Calculated properties

Calculations on Ga1 Sn1 (space group #166) with SevenNet-0 (machine-learned potential) (remark: doubtful: it relaxed to a cell whose proportions differ from the given one's by over 8%) yield an energy relative to the Imm2 structure of 12.72 meV/atom.
Calculations on O3 Si1 Zn1 (space group #44) (started as Cm) with r2SCAN+rVV10 (remark: doubtful: it includes the strain energy of another functional's geometry) yield an energy relative to the Imm2 structure of -0.020 meV/atom.
With rigid-ion Morse (force field), we obtain for akimotoite (MgSiO3) (space group R-3) an energy relative to the Imm2 structure of -107.3 meV/atom.
Calculations on 4H-SiC (started as P63mc (form 2)) with PBEsol yield an energy relative to the Imm2 structure of -659.1 meV/atom.
Calculations on Hf1 O6 Pb2 Ti1 (space group #99) with MS2 (remark: doubtful: it includes the strain energy of another functional's geometry) yield an energy relative to the Imm2 structure of -4.66 meV/atom.
With PBE, we obtain for La1 Na1 O6 Zr2 (space group #121) an energy relative to the Imm2 structure of 16.50 meV/atom.
Calculations on ordered Si₀.₅Ge₀.₅ (space group #194) with LDA (VWN) (remark: doubtful: it includes the strain energy of another functional's geometry) yield an energy relative to the Imm2 structure of 273.3 meV/atom.
With LDA (VWN), we obtain for Ca3 O4 Zn1 (space group #221) (remark: doubtful: it includes the strain energy of another functional's geometry) an energy relative to the Imm2 structure of -59.25 meV/atom.
Calculations on Cd1 Mg2 Te6 W1 (space group #225) with PBE (remark: doubtful: it includes the strain energy of another functional's geometry) yield an energy relative to the Imm2 structure of 482.5 meV/atom.